r2SCAN run on Re3FeB4 [Pm] finished: atomic volume = 10 A^3/atom